Simulation summary

[GGA-PBEsol] In2Al2BAs5 in R3m, (11-20) surface, 6.0 Å film: electron affinity = 4.58 eV
[PBEsol+DMFT] Al3FeRh2 in P4/mmm: largest lasting moment of a d shell in the paramagnet = 0.408 μB, largest instantaneous moment of a d shell = 1.662 μB, mass enhancement of the quasiparticles = 1.437
[GGA-PBEsol] Au2BiIn in Pm, Vac(In)⁰ center, 24-atom host supercell: density of states within about 0.4 eV of the Fermi level = 0.399 states/eV per atom
[AM05] Co2Pt, (110) slab, film thickness ~7 Å, {100}-oriented with respect to the parent cubic axes, Rh in place of the outermost Co: magnetic moment = 0.79 μB per atom
[rVV10] SnPtSe4 in P-3m1, Bi substituting for Se (site 4 of 4), 1 in 24: density of states within about 0.4 eV of the Fermi level = 0.318 states/eV per atom
[r²SCAN] Ni2AuZn in I-4m2 (remark: doubtful: it includes the strain energy of another functional's geometry): formation energy = -0.04 eV per atom
[r2SCAN+rVV10] Co3Ni in R-3m, (11-20) surface, 3.7 Å thick film: density of states within about 0.2 eV of the Fermi level = 0.887 states/eV per atom, spin polarisation near the Fermi level = -71.19 %, largest spin moment on one atom = 2.130 μB
[LDA] CuPSiZr in P4/nmm, (100) surface, 7.1 Å thick film (remark: doubtful: it includes the strain energy of another functional's geometry): surface energy = 2.21 J/m²
[HSE06] Ga3Rh2Ru in P-3m1: formation energy = -0.83 eV per atom
[HSE06] WTiC2 in P31m, Ta substituting for Ti (3-fold site), 1 in 9: density of states within about 0.4 eV of the Fermi level = 0.292 states/eV per atom
[optPBE-vdW] HfMoN2 in Pnma, (010) surface, 7.5 Å thick film (remark: doubtful: it includes the strain energy of another functional's geometry): surface energy = 2.42 J/m²
[vdW-DF3-opt1] Mo6Nb5Ta in Immm, (001) surface, 20.3 Å thick film (remark: doubtful: it includes the strain energy of another functional's geometry): surface energy = 2.89 J/m²
[GGA-PBEsol] AgBaGa3Hg in P6_3/mmc: transverse speed of sound in a polycrystal = 1.806 km/s, elastic Debye temperature = 214.6 K
[r²SCAN] Nb2WMoC4 in P3m1, (11-20) surface, 7.4 Å film: work function = 4.02 eV
[rev-vdW-DF2] MoWVReTe8 in Cm: electron effective mass = 0.90 electron masses
[LDA] AsC2GaMn4 in P-6m2, (11-20) surface, 7.3 Å thick film: work function = 4.59 eV
[BLYP] Al2CTa3 in P4_132, Sn(Al) center, 1 of 8 replaced (remark: doubtful: it includes the strain energy of another functional's geometry): substitution energy = 1.74 eV
[HSE06] Br4GaNa in Pnma: computed widest gap near the Fermi level = 4.903 eV, computed gap between filled and empty levels = 4.903 eV
[HSE06] AlInSe2 in R3m, (11-20) surface, 7.4 Å thick film: computed band gap = 1.34 eV
[GAM] Ti2VO5 in C2/c: largest spin moment on one atom = 2.238 μB
[SevenNet-0 (machine-learned potential)] Ti4InGeC2 in P-6m2, (11-20) surface, 6.2 Å film: surface energy = 1.85 J/m²
[r2SCAN+SOC] Ag5Sn in R32, Cu(Ag) center (next to 10 Ag and 2 Sn), 1 of 20 replaced: density of states within about 0.4 eV of the Fermi level = 0.272 states/eV per atom
[r²SCAN] AsNi5Zr in P4/mmm: lattice constant a = 3.733 Å, lattice constant c = 6.559 Å
[LDA] MoNbSeTe3 in P3m1, vanadium at the Nb position, 1 of 4 replaced: density of states within about 0.4 eV of the Fermi level = 0.556 states/eV per atom, spin polarisation near the Fermi level = -3.02 %, net spin moment of the cell = 2 μB, largest spin moment on one atom = 0.959 μB
[r²SCAN] Hf5ZrC4N2 in P3m1, neutral C vacancy (site 3 of 4), 48-atom cell, from the pure elements: formation energy = 2.03 eV
[HSE06] Cd3MgTe4 in I-42m, Vac(Te)⁰ center, 32-atom host supercell: computed widest gap near the Fermi level = 1.572 eV, computed gap between filled and empty levels = 1.572 eV
[r²SCAN] Ti4Mn2Rh4Au2AlGa3 in Fmm2: formation energy = -0.62 eV per atom
[r²SCAN] AlCaPtSr in R3m: density of states within about 0.4 eV of the Fermi level = 0.732 states/eV per atom
[sX-LDA] Pb3SSeTe in P2_1/m, (110) surface, 7.7 Å thick film: computed smallest direct gap = 1.653 eV
[N12] NbO4V in C2/m, (110) surface, 7.3 Å thick film: magnetic moment = 0.33 μB per atom
[HSE06] Cd3Mg2STe4 in Cm: formation energy = -0.82 eV per atom
[LDA] SSb2Se2 in R3m: hole mass (harmonic mean over directions) = 0.393 m_e